Simulation summary

CdIn2Se3S (space group P1)
functional: MACE-MPA-0+D3(BJ) (machine-learned potential)
bulk modulus: 33 GPa